r2SCAN run on intermetallic Ag2AuZnGa [P21/m, No. 11] finished: magnitude of the Ga quadrupole coupling constant = 5.65 MHz, highest Ga NQR frequency = 2.95 MHz